- hexagonal KGaSnP<sub>2</sub> (P6<sub>3</sub>mc), temperature: 300: Boltzmann equation in PET-MAD, on a structure that the potential relaxed and DFT didn't mean lattice thermal conductivity at 300 K by the Boltzmann equation in a learned potential 7.00 W/(m K), lattice thermal conductivity in its best direction at 300 K by the Boltzmann equation in a learned potential 9.28 W/(m K), lattice thermal conductivity in its worst direction at 300 K by the Boltzmann equation in a learned potential 2.43 W/(m K), ratio of the best direction's lattice thermal conductivity to the worst's at 300 K by the Boltzmann equation in a learned potential 3.82, mean lattice thermal conductivity with one isotope of each element at 300 K by the Boltzmann equation in a learned potential 7.30 W/(m K), mean width of the phonons, as a share of their frequency, at 300 K by the Boltzmann equation in a learned potential 1.15 %
- rhombohedral BaRu<sub>3</sub>PtAs<sub>12</sub> (R-3), temperature: 300, grain: 50: Boltzmann equation in PET-MAD, on a structure that the potential relaxed and DFT didn't mean lattice thermal conductivity at 300 K by the Boltzmann equation in a learned potential 11.28 W/(m K), lattice thermal conductivity in its best direction at 300 K by the Boltzmann equation in a learned potential 11.94 W/(m K), lattice thermal conductivity in its worst direction at 300 K by the Boltzmann equation in a learned potential 10.95 W/(m K), ratio of the best direction's lattice thermal conductivity to the worst's at 300 K by the Boltzmann equation in a learned potential 1.09, mean lattice thermal conductivity with one isotope of each element at 300 K by the Boltzmann equation in a learned potential 11.40 W/(m K), mean width of the phonons, as a share of their frequency, at 300 K by the Boltzmann equation in a learned potential 0.33 %